DFT results

rubidium chromium sulfide (RbCr5S8) (C2/m, no. 12) (at 600 K) was studied in r2SCAN, where its cutoff frequency for 50% of the phonon heat transport in 100 nm grains equals 115 cm-1 and its cutoff frequency for 90% of the phonon heat transport in 100 nm grains equals 214 cm-1. thulium rhenium oxide (Tm6ReO12) (R-3, no. 148) was studied in r2SCAN and HSE06, where its wavenumber of the most intense infrared band equals 347 cm-1, its band strength A of the most intense IR absorption equals 6839 km/mol, its total integrated IR intensity equals 18530 km/mol and its frequency of the highest polar LO mode equals 710 cm-1. Within r2SCAN, Cu2ZnSiTe2Se2 (Fmm2, no. 42) is found to have a maximum longitudinal piezoelectric stress coefficient of 0.12 C m⁻², an effective d33 along the optimum direction of 1.4 pC/N, a max. piezo charge constant d (shear mode) of 2.3 pC/N, an absolute value of the hydrostatic piezoelectric charge coefficient of 0.5 pC/N, a maximum longitudinal g coefficient of 12.6 mV m/N and a max. thickness-mode k² of 0.1 %. Within r2SCAN, InPSe2S2 (C2) (remark: signs depend on the cell's orientation) is found to have a nonlinear optical coefficient d16 of 32.7 pm/V, a nonlinear optical coefficient d14 of -31.0 pm/V, a nonlinear optical coefficient d23 of -28.3 pm/V and a nonlinear optical coefficient d22 of 5.46 pm/V.